Simulation summary

According to WC, a neutral S interstitial (S_{i}) in Nb5S2 (P-1) (28-atom cell) has a density of states within about 0.4 eV of the Fermi level of 0.699 states/eV per atom. According to DFT (r2SCAN), Ga3Mo2Ta4Zn (Amm2) has a density of states within about 0.4 eV of the Fermi level of 0.304 states/eV per atom. At the hybrid DFT (HSE06) level, Cu3Ge2Sc3Si (P31m) shows a density of states within about 0.4 eV of the Fermi level of 0.126 states/eV per atom. According to r²SCAN+SOC, CsCl-type InPd has a density of states within about 0.4 eV of the Fermi level of 0.342 states/eV per atom. At the DFT (PBEsol) level, B1 indium arsenide shows a density of states within about 0.4 eV of the Fermi level of 0.522 states/eV per atom. According to DFT (PBEsol), a neutral Fe vacancy (14-fold site) in TiTa2Fe3 (P4/mmm) (24-atom cell) has a density of states within about 0.4 eV of the Fermi level of 0.827 states/eV per atom, a spin polarisation near the Fermi level of 40.42 %, a net spin moment of the cell of 4.872 μB and a largest spin moment on one atom of 1.083 μB. According to DFT (r2SCAN), a neutral vacancy on the Zr sublattice (V_{Zr}) (site 2 of 3) in N7Nb4Zr3 (Cm) (42-atom cell) has a density of states within about 0.4 eV of the Fermi level of 0.227 states/eV per atom. According to DFT (r2SCAN), C12Nb7P2Ta7V7 (P1) (close pair) has a density of states within about 0.4 eV of the Fermi level of 0.443 states/eV per atom. At the optB88-vdW level, Ir on the Ti site (Ir_{Ti}) in 1T-titanium diselenide (1 in 9) shows a density of states within about 0.4 eV of the Fermi level of 0.274 states/eV per atom. At the MS0 level, Zn on the Co site (Zn_{Co}) (site 2 of 6) in Co2FeNi (P3m1) (16.7% Zn) shows a density of states within about 0.4 eV of the Fermi level of 0.787 states/eV per atom, a spin polarisation near the Fermi level of -49.89 %, a net spin moment of the cell of 17.71 μB and a largest spin moment on one atom of 2.686 μB. At the DFT (r2SCAN) level, Sc8Ag4ZnCd3 (Fmm2) shows a density of states within about 0.4 eV of the Fermi level of 0.835 states/eV per atom and an energy of mixing from Sc2AgZn and Sc2AgCd in the Pmma structure of 6.264 meV/atom. According to DFT (PBEsol), Au substituting for Pt in Pt2CuGa (P4/mmm) (6.25% Au) has a density of states within about 0.4 eV of the Fermi level of 0.212 states/eV per atom. At the vdW-DF2 level, Ge4Ti6Zr (R-3m) shows a density of states within about 0.4 eV of the Fermi level of 0.986 states/eV per atom. According to DFT (r2SCAN), ordered TaW0.8Mo0.2 (P4/mmm) has a density of states within about 0.4 eV of the Fermi level of 0.740 states/eV per atom. At the DFT (r2SCAN) level, P2Sn (Pa-3) shows a density of states within about 0.4 eV of the Fermi level of 0.190 states/eV per atom. According to hybrid DFT (HSE06), Si on the Tl site (Si_{Tl}) (site 2 of 2) in CoGeO6Tl2 (R3) (1 in 8) has a density of states within about 0.4 eV of the Fermi level of 0.042 states/eV per atom, a spin polarisation near the Fermi level of -5.02 %, a net spin moment of the cell of 11.94 μB and a largest spin moment on one atom of 2.680 μB. At the DFT (PBEsol) level, a neutral vacancy on the Zr sublattice (V_{Zr}) in CuMnS4Zr (Imma) (28-atom cell) shows a density of states within about 0.4 eV of the Fermi level of 0.445 states/eV per atom, a spin polarisation near the Fermi level of 16.31 %, a net spin moment of the cell of 11.68 μB and a largest spin moment on one atom of 2.763 μB. According to vdW-DF-cx, Ag on the Cu site (Ag_{Cu}) (4-fold site) in Al4Cu3La2Pd (C222) (1 in 9) has a density of states within about 0.4 eV of the Fermi level of 0.656 states/eV per atom. According to r²SCAN+rVV10, a neutral vacancy on the Co sublattice (V_{Co}) in CoInRhSc (F-43m) (32-atom cell) has a density of states within about 0.4 eV of the Fermi level of 0.438 states/eV per atom. According to r²SCAN+SOC, Y2ScAg (P4/mmm) has a density of states within about 0.4 eV of the Fermi level of 1.393 states/eV per atom. At the optB88-vdW level, Pt on the Pd site (Pt_{Pd}) (site 1 of 3) in Ge4Ni5Pd3 (Pm) (1 in 6) shows a density of states within about 0.4 eV of the Fermi level of 0.489 states/eV per atom. At the r²SCAN+D3(BJ) level, TaWMo2Se8 (Imm2) shows a density of states within about 0.4 eV of the Fermi level of 0.249 states/eV per atom. At the hybrid DFT (HSE06) level, La5Pb3Sb (P6_3/mcm) shows a density of states within about 0.4 eV of the Fermi level of 0.493 states/eV per atom. At the hybrid DFT (HSE06) level, a neutral Ba interstitial (Ba_{i}) in Ba2Sr7 (P-3m1) (36-atom cell) shows a density of states within about 0.4 eV of the Fermi level of 1.206 states/eV per atom. At the r²SCAN+rVV10 level, Fe2Ge2Yb (I4/mmm) shows a density of states within about 0.4 eV of the Fermi level of 2.268 states/eV per atom, a spin polarisation near the Fermi level of 16.11 % and a largest spin moment on one atom of 2.720 μB. According to DFT (r2SCAN), neutral antisite Zr on the Fe sublattice (Zr_{Fe}) in C15 Fe2Zr (Fd-3m) (24-atom cell) has a density of states within about 0.4 eV of the Fermi level of 0.631 states/eV per atom, a spin polarisation near the Fermi level of 2.34 %, a net spin moment of the cell of 26 μB and a largest spin moment on one atom of 2.448 μB. At the GAM level, lithium borocarbide (P-6m2) shows a density of states within about 0.4 eV of the Fermi level of 0.057 states/eV per atom, a shear modulus (Hill average) of 119.2 GPa, a Young's modulus (Hill average) of 282.3 GPa, an elastic constant C11 of 646.8 GPa, an elastic constant C12 of 85.35 GPa and an elastic constant C13 of -18.84 GPa. According to r²SCAN+SOC, ThIrSi3 (I4mm) has a density of states within about 0.4 eV of the Fermi level of 0.349 states/eV per atom. According to optB88-vdW, CoNiB2 (Pm) has a density of states within about 0.4 eV of the Fermi level of 0.478 states/eV per atom. At the r²SCAN+SOC level, Ga on the Si site (Ga_{Si}) (9-fold site) in La5OSi3 (Fmmm) (1 in 12) shows a density of states within about 0.4 eV of the Fermi level of 0.777 states/eV per atom. At the hybrid DFT (HSE06) level, La substituting for Sr in SrCuP (P-6m2) (1 in 8) shows a density of states within about 0.4 eV of the Fermi level of 0.211 states/eV per atom. According to DFT (r2SCAN), neutral antisite Hf on the Ti sublattice (Hf_{Ti}) in Hf5N4Ti2Zr (P1) (36-atom cell) has a density of states within about 0.4 eV of the Fermi level of 0.417 states/eV per atom.